Crystal & Space group & Method & Atomic volume [Å3/atom] \\
\hline
hexagonal AgBa$_{2}$LiSb$_{2}$ & P$\bar{6}$m2 & vdW-DF-cx & 31.0 \\
tetragonal Rh$_{4}$NbTa$_{3}$ & I4/mmm & HSE06 & 15.5 \\